a test of r2SCAN's magnetic order (no splitting calculated) run on CuSeO4·H2O (P-1) finished: HSE06-calculated average altermagnetic (AM) splitting of opposite-spin bands = 0.000 eV